Task: estimate the rev-vdW-DF2 result for the surface reaction AlHCl_ads → AlCl_ads + H_ads on single-crystal Co(0001) (remark: this method missed its lab check; the saddle is mainly another motion than the bond's breaking).
Answer: activation barrier from the adsorbed reactant 0.21 eV